We ran DFT (LDA) on wurtzite GaN with 25% Sr and 25% Ti on the cation sublattice (stress-free, one quasi-random Ga24Sr12Ti12N48 cell) (remark: the same calculation in r2SCAN+rVV10 missed its lab check) and found that its high-frequency dielectric constant perpendicular to the c axis is 6.96 and its extraordinary component of the high-frequency dielectric tensor, E ∥ c is 6.91. We ran DFT-r2SCAN on wurtzite ZnO with Sn on 2.08% of the cation sites and compensating vacancies on 2.08% of the cation sites (stress-free, one quasi-random Zn46SnO48 cell) (remark: the same calculation in r2SCAN+rVV10 missed its lab check) and found that its high-frequency dielectric constant perpendicular to the c axis is 4.37 and its extraordinary component of the high-frequency dielectric tensor, E ∥ c is 4.41. When wurtzite AlN with 25% Sr and 25% Ge on the cation sublattice (stress-free, one quasi-random Al24Sr12Ge12N48 cell) is calculated with DFT (LDA) (remark: the same calculation in r2SCAN+rVV10 missed its lab check), the high-frequency dielectric constant perpendicular to the c axis is 5.60 and the extraordinary component of the high-frequency dielectric tensor, E ∥ c is 5.68. When wurtzite GaN with 25% Be and 25% Zr on the cation sublattice (stress-free, one quasi-random Ga24Be12Zr12N48 cell) is calculated with DFT (LDA) (remark: the same calculation in r2SCAN+rVV10 missed its lab check), the high-frequency dielectric constant perpendicular to the c axis is 6.68 and the extraordinary component of the high-frequency dielectric tensor, E ∥ c is 6.83. When wurtzite GaN with 4.17% Sr and 4.17% Ge on the cation sublattice (stress-free, one quasi-random Ga44Sr2Ge2N48 cell) is calculated with DFT-PBEsol (remark: the same calculation in r2SCAN+rVV10 missed its lab check), the high-frequency dielectric constant perpendicular to the c axis is 6.02 and the extraordinary component of the high-frequency dielectric tensor, E ∥ c is 6.18. When wurtzite GaN with 16.7% Li and 16.7% Ta on the cation sublattice (stress-free, one quasi-random Ga32Li8Ta8N48 cell) is calculated with DFT-r2SCAN (remark: the same calculation in r2SCAN+rVV10 missed its lab check), the high-frequency dielectric constant perpendicular to the c axis is 6.18 and the extraordinary component of the high-frequency dielectric tensor, E ∥ c is 6.56. When wurtzite ZnO with Ce on 4.17% of the cation sites and compensating vacancies on 4.17% of the cation sites (stress-free, one quasi-random Zn44Ce2O48 cell) is calculated with DFT (LDA) (remark: the same calculation in r2SCAN+rVV10 missed its lab check), the high-frequency dielectric constant perpendicular to the c axis is 4.95 and the extraordinary component of the high-frequency dielectric tensor, E ∥ c is 5.11. We ran DFT-HSE06 on wurtzite ZnO with 16.7% Na and 16.7% In on the cation sublattice (stress-free, one quasi-random Zn32Na8In8O48 cell) (remark: the same calculation in r2SCAN+rVV10 missed its lab check) and found that its high-frequency dielectric constant perpendicular to the c axis is 3.68 and its extraordinary component of the high-frequency dielectric tensor, E ∥ c is 3.73. When Zn0.67Mg0.33O (wurtzite), Sr content 16.7% of cation sites (stress-free, one quasi-random Zn24Mg16Sr8O48 cell) is calculated with DFT-PBEsol (remark: the same calculation in r2SCAN+rVV10 missed its lab check), the high-frequency dielectric constant perpendicular to the c axis is 3.95 and the extraordinary component of the high-frequency dielectric tensor, E ∥ c is 4.01.